Formula; Space group; Case; Theory; Remark; Result
S9SeSn4Ti; Cm; 2D slab, 2 layers; r²SCAN+D3(BJ); -; "mean distance to the nearest neighbour 2.532 Å; height between the outermost atoms 8.943 Å; mean spacing of the layers 5.959 Å"
(11-20)-oriented Co3FeNi2 surface; P3m1; 3.7 Å film; PBEsol; -; "mean distance to the nearest neighbour 2.316 Å; distance between the film's outermost nuclei 2.386 Å; shortest distance between two atoms 2.219 Å"
lutetium oxyselenide (Lu2O2Se); P-3m1; (11-20) facet, 7.4 Å film; HSE06; -; "mean distance to the nearest neighbour 2.284 Å; distance between the film's outermost nuclei 6.105 Å; shortest distance between two atoms 2.124 Å"
(110)-oriented Co4CuTi5 surface; P4/mmm; 8.3 Å film; r2SCAN; doubtful; "mean distance to the nearest neighbour 2.488 Å; distance between the film's outermost nuclei 6.537 Å; shortest distance between two atoms 2.387 Å"
(100)-oriented O4RuTa surface; I41md; 10.2 Å film; r2SCAN; -; "mean distance to the nearest neighbour 1.929 Å; distance between the film's outermost nuclei 9.421 Å; shortest distance between two atoms 1.842 Å"
monoclinic Y2O3; C2/m; (001) surface, 22.5 Å film; HSE06; -; "mean distance to the nearest neighbour 2.202 Å; distance between the film's outermost nuclei 21.40 Å; shortest distance between two atoms 2.017 Å"
Mg8Pd2Sn3; Cmmm; (100) surface, 4.3 Å film; r2SCAN; -; "mean distance to the nearest neighbour 2.761 Å; distance between the film's outermost nuclei 3.143 Å; shortest distance between two atoms 2.686 Å"
(11-20)-oriented GaHf2N surface; R-3m; 6.4 Å film; r2SCAN; -; "mean distance to the nearest neighbour 2.297 Å; distance between the film's outermost nuclei 4.768 Å; shortest distance between two atoms 2.099 Å"
(10-10)-oriented Mg2Pd3Sb surface; P-3m1; 7.8 Å film; r2SCAN; -; "mean distance to the nearest neighbour 2.652 Å; distance between the film's outermost nuclei 6.580 Å; shortest distance between two atoms 2.531 Å"
(11-20)-oriented Al3As2InSb2 surface; P3m1; 8.5 Å film; HSE06; -; "mean distance to the nearest neighbour 2.542 Å; distance between the film's outermost nuclei 7.664 Å; shortest distance between two atoms 2.396 Å"
CoFeZn; -; thin film exposing the (110) face, about 10 Å thick, with Rh for the outermost Co; PBEsol; -; "mean distance to the nearest neighbour 2.404 Å; height between the outermost atoms 8.675 Å; distance from a replaced site to the nearest atom of the rest of the film 2.437 Å"
(11-20)-oriented AsS2Y3 surface; P-3m1; 9.8 Å film; r2SCAN; -; "mean distance to the nearest neighbour 2.727 Å; distance between the film's outermost nuclei 8.433 Å; shortest distance between two atoms 2.633 Å"
TlI3; Pnma; (001) surface, 9.6 Å film; HSE06; -; "mean distance to the nearest neighbour 3.049 Å; distance between the film's outermost nuclei 9.679 Å; shortest distance between two atoms 2.783 Å"
(100)-oriented Al2SrTe4 surface; I422; 16.4 Å film; HSE06; -; "mean distance to the nearest neighbour 2.741 Å; distance between the film's outermost nuclei 15.53 Å; shortest distance between two atoms 2.614 Å"
TiRu3Al2; -; (010) film, about 13 Å thick ({110} on the underlying cubic axes), with Ag for the outermost Al; PBEsol; -; "mean distance to the nearest neighbour 2.563 Å; height between the outermost atoms 11.40 Å; distance from a replaced site to the nearest atom of the rest of the film 2.684 Å"
Ag2Cu2In; R-3m; (10-11) surface, 7.5 Å film; r2SCAN; -; "mean distance to the nearest neighbour 2.593 Å; distance between the film's outermost nuclei 6.451 Å; shortest distance between two atoms 2.393 Å"